Calculations on low-density a-InGaZnO₄ (5.24 g/cm³) with interstitial O (at a site where it rests at charge 0 as a peroxide ion, with O bonded to Ga at 1.91 Å, Ga at 1.95 Å, and O bonded to In at 2.17 Å) with HSE06 (relaxed in HSE06) (remark: a learned potential made the glass; not checked against measurements, and a related check on crystals missed; one site in one model; a lower form of another sort isn't counted) yield an E_c − ε(0/-1) of 0.67 eV, an E_c − ε(-1/-2) of 1.34 eV, an acceptor ionization energy (0/-1) of 1.98 eV and an ε(-1/-2) − E_v of 1.31 eV.